DFT results

We ran HSE06 on a vacancy of Si next to a vacancy of Si in diamond cubic Si (space group Fd-3m) (charge +1, spin 1/2, about C2h symmetry, nucleus: Si with 3 Si at 2.36 to 2.44 Å, 3.7 Å from the atom with the most spin, mean of 4 alike) (remark: the ground state is unsure; not the lowest state that a search found; the isotropic part lacks core polarization) and found that its ²⁹Si a_iso is -25.7 MHz and its anisotropic HF interaction constant b for ²⁹Si (defined by A∥ = a + 2b) is 1.29 MHz.

When a vacancy of Si next to interstitial H in 4H-SiC (space group P63mc) (4H polytype, charge 0, spin 3/2, on the hexagonal site of Si, about C3v symmetry, nucleus: Si with 4 C at 1.85 to 1.89 Å, 1.85 Å from the atom with the most spin, mean of 3 alike) is calculated with r2SCAN on HSE06 geometries (remark: a state with opposed spins is lower; not HSE06's ground state; the isotropic part lacks core polarization), the ²⁹Si a_iso is 10.6 MHz and the anisotropic HF interaction constant b for ²⁹Si (defined by A∥ = a + 2b) is 0.11 MHz.